Simulation summary

Calculations on Ca3MoN4 (I-42m) with DFT-PBE yield a ρ of 3.30 g cm⁻³, a decomposition energy ΔEd (compound minus competing phases) of 14 meV/atom and an E_coh of 5.08 eV atom⁻¹.
With PBE+U, we obtain for CoMnO5As (C2/c) a ρ of 4.54 g cm⁻³.
Calculations on NaNO3 (P63/mmc) with DFT-r2SCAN yield a ρ of 1.91 g cm⁻³ and an E_coh of 3.81 eV atom⁻¹. In experiments on NaNO3 (R-3c), the cohesive energy is 1795.4 kJ/mol (298 K). In experiments on NaNO3 (soda niter, R-3c), the density is 2.27 g/cm³.
Calculations on Ti2SeS3 (Pm) with r2SCAN+rVV10 yield a ρ of 3.74 g cm⁻³, a decomposition energy ΔEd (compound minus competing phases) of 2 meV/atom and an E_coh of 5.09 eV atom⁻¹.